Calculated properties

* β-Si3N4(0001) (NH2: 6.0 nm⁻², NH: 6.0 nm⁻²), band of the scissor of NH2 bonded to Hf and Si (3 modes per cell) at the reacting site before the step N-HfCl3* + N2H4 → N-HfCl2(NHNH2)* + HCl (earlier: HfCl4 binds at N-H and loses Cl as HCl), cell area 1.5 nm²: rev-vdW-DF2 (remark: not checked against measurements) absolute IR intensity A per cell (E-field perpendicular to the surface) 27 km/mol
* V_P near the Al2O3/InP(001) interface with In termination, 7.9 Å into the InP from interface 2, the lower cation-terminated (001) face of InP against Al2O3, at a site bonded to 4 In: HSE06 (remark: one site in one model; this method missed its lab check) effective U for charge state +2 -0.33 eV, effective U for charge state +1 0.98 eV, effective U for charge state 0 -0.22 eV
* bare InP(110), etch step *PH2 + *PH → *P + PH3(g) (PH3 forming from PH2 and a neighbouring PH; once the site has reacted with 3 HCl), 1.47 nm² cell: HSE06-D3(BJ)//r²SCAN+rVV10 (remark: not checked against measurements; a higher saddle may lie on the way; the initial surface may have a lower form; the reference surface relaxed to a lower form; the saddle covers only a later part of the step) forward activation energy, relative to the initial state (IS) 0.55 eV
* the reaction SiH2I2* → SiHI2* + H* on Si/Ti-terminated Ti5Si3(0001): optB88-vdW//rev-vdW-DF2 (remark: the same calculation in rev-vdW-DF2 missed its lab check; the program warned about an electronic state; an adsorbate has partly split; the barrier may be too low, as DFT didn't follow the whole path; it probably has a faster way to split) ETS − EIS, with the adsorbed reactant as initial state 0.45 eV
* bare monoclinic ZrO2(-111), Si atom (bonded to 2 H and 2 N, and to O of the surface) of intact adsorbed SiH2(NHtBu)2, coverage 0.75 per nm²: r²SCAN+rVV10 shortest Si–H bond 1.49 angstrom, d_max(Si–H) 1.68 angstrom, shortest Si–N bond 1.79 angstrom, d_max(Si–N) 1.85 angstrom, silicon–oxygen bond distance to the surface 1.73 angstrom, height above the topmost non-hydrogen atom of the adsorbate-free surface 1.2 angstrom
* CH3CHOH adsorbed on Ir(111) precovered with 2.5 Me-amd per nm², 1.61 nm² cell, Me-amd: N,N'-dimethylacetamidinate: rev-vdW-DF2 shortest C-Ir distance (adsorbate C, surface Ir) 2.14 angstrom, d_max(C-H) within the adsorbate 1.11 angstrom, length of the C–C bond in the adsorbed state 1.51 angstrom, intra-adsorbate C–O bond length 1.43 angstrom, intra-adsorbate O–H bond length 0.99 angstrom
* reaction Ti(N(CH3)2)2Cl2* + H* → Ti(N(CH3)2)Cl2* + HN(CH3)2* on Si-terminated C54-TiSi2(111) precovered with 13.9 H per nm², surface cell area 1.36 nm²: RPBE//rev-vdW-DF2 (remark: the surface itself rearranges; the layer rearranges into a higher form than its reference, and a lower one may exist; may include a further rebuilding of the surface; the barrier may be too low, as DFT didn't follow the whole path; DFT didn't follow the whole path) energy barrier measured from the isolated adsorbed reactants 2.24 eV
* 4H-SiC, Be atom occupying a Si lattice site next to a N atom occupying a C lattice site, 4H polytype, charge 0, spin 1/2, on the hexagonal site of C and the hexagonal site of Si, about Cs symmetry, nucleus: C with 1 Be at 1.81 Å and 3 Si at 1.85 to 1.87 Å, 3.17 Å from the atom with the most spin, mean of 2 alike: DD-PBE0 on HSE06 geometries carbon-13 contact hyperfine coupling 12.0 MHz, ¹³C anisotropic hyperfine parameter b (A∥ = a + 2b) 6.99 MHz, ∫(ρ↑ − ρ↓) dV over the atom's Voronoi cell 0.064 electrons
* hydroxylated β-Ga2O3(010), with 5.8 terminal OH and 5.8 bridging OH per nm², Mo atom (bonded to 6 F, and to O of the surface) of intact adsorbed MoF6, coverage 0.73 per nm²: r²SCAN ΔSCF on r²SCAN+rVV10 geometries (remark: not checked against measurements; at best metastable, as a reacted form is lower; a bond of the surface opens; less sure for a transition metal in a compound) initial-state part of BE(Mo 3d5/2) − BE(3d5/2 of Mo bonded to 6 F in MoF6 gas) -0.99 eV
* bare (001) face of beta-phase Mo2N, etch step *NH + HF(g) → F (on 1 Mo) + *NH-H (HF splitting its H-F bond; once the site has reacted with 1 HF), 1.44 nm² surface cell: r²SCAN+rVV10 (remark: r2SCAN+rVV10's magnetism here may be an artefact; the saddle covers only a later part of the step; the surface is metastable, as it has a lower form) zero-point correction to the activation barrier from the adsorbed state -0.03 eV, zero-point contribution to the energy of the transition state above the separated reactants 0.02 eV
* solution-phase reaction S(O)2(OH)(OOH) + Ge(OH)3(SiH3) → H2SO4 + Ge(OH)3(OSiH3) (solvent: water), 1 M in pure H2O, no dissociation, no explicit solvent waters: DLPNO-CCSD(T)/CBS//B3LYP-D4 plus ωB97M-V/SMD solvation (remark: checked against only a few measurements) free energy of reaction ΔGr (T = 25 °C) -474.2 kJ/mol
* Ti(N(CH3)2)3Cp adsorbed on N/Ti-terminated TiN(100): detailed balance with unit sticking on r²SCAN+rVV10//rev-vdW-DF2 (remark: the same calculation in rev-vdW-DF2 missed its lab check on binding energies) log10 of the thermal desorption rate constant k_des in s⁻¹ at 200 °C 4.1, log10 of the thermal desorption rate constant k_des in s⁻¹ at 300 °C 7.2, log10 of the thermal desorption rate constant k_des in s⁻¹ at 400 °C 9.4
* As1 Ga1, Cu atom occupying a Ga lattice site next to a Sn atom occupying a Ga lattice site, most stable configuration of each charge state: HSE06 formation energy change ΔE_form of the defect in charge state 0 for a -1.5% hydrostatic change in cell volume 41 meV, formation energy change ΔE_form of the defect in charge state 0 for a +1.5% hydrostatic change in cell volume -41 meV, ΔEf at -2% biaxial strain in the (001) plane, lowest-energy defect orientation, q = 0 -20 meV, ΔEf at +2% biaxial strain in the (001) plane, lowest-energy defect orientation, q = 0 -166 meV, E_form(ε = -1%) − E_form(ε = 0), uniaxial σ ∥ [110], q = 0, lowest-energy orientation -38 meV, E_form(ε = +1%) − E_form(ε = 0), uniaxial σ ∥ [110], q = 0, lowest-energy orientation -43 meV
* N substituting for O, with H added, near the a-Al2O3/a-InGaZn4O7 interface, distance from interface 1 into the amorphous InGaZn4O7: 6.4 Å: HSE06 (remark: one site in one model; a nearby site is lower; a lower state of another sort isn't counted; includes a wider rearrangement of the stack; not checked against measurements) binding energy of H relative to a free H atom (positive if bound), charge state +5 before and after binding 3.62 eV, binding energy of H relative to a free H atom (positive if bound), Fermi level at midgap of amorphous InGaZn4O7 3.63 eV
* α-BeO, Er atom occupying a Be lattice site: HSE06 (remark: a charge may not be stable; the host's gap may be too narrow; this method missed its lab check; 4f levels left out) (−/2−) thermodynamic transition level above the valence band edge 8.56 eV, (−/2−) thermodynamic transition level below the conduction band edge 1.01 eV, (2−/3−) thermodynamic transition level above the valence band edge 8.70 eV, (2−/3−) thermodynamic transition level below the conduction band edge 0.87 eV
* the reaction MoO2(acac)2* + O* → MoO2(CH3C(O)CHC(CH2)O)(acac)* + OH* on Mo(321), acac: acetylacetonate: harmonic transition-state theory on RPBE//rev-vdW-DF2 (remark: the barrier may be far too high, as the path may not begin at the reactant's lowest pose) log10 of the forward rate constant in s⁻¹ at 200 °C, per site at unit coverages -9.4, log10 of the forward rate constant in s⁻¹ at 300 °C, per site at unit coverages -5.8, log10 of the forward rate constant in s⁻¹ at 400 °C, per site at unit coverages -3.2, log10 of the reverse rate constant in s⁻¹ at 300 °C, per site at unit coverages -4.8